{"compound": "monoclinic ZrO2", "system": "tantalum incorporated on the zirconium sublattice complexed with chlorine incorporated on the oxygen sublattice (TaZr–ClO), defect charge 0, spin quantum number 1, O lattice site coordinated to 3 Zr, ⟨d⟩ = 2.09 Å, point symmetry approx. C1", "method": "PBEsol on HSE06 geometries", "net spin on all the Cl atoms [electrons]": 0.06, "net spin on all the O atoms [electrons]": 0.54, "net spin on all the Ta atoms [electrons]": 0.97, "net spin on all the Zr atoms [electrons]": 0.43}